First-principles data

PH* → H* + P* on Cu(111); rev-vdW-DF2; dTS(P-H), breaking bond: 1.99 angstrom; imaginary frequency of the transition state (magnitude, rigid slab): 723 1/cm; net Bader charge of the adsorbate at the transition state: -0.33 e; ZPE(TS) − ZPE(reactant state): -0.08 eV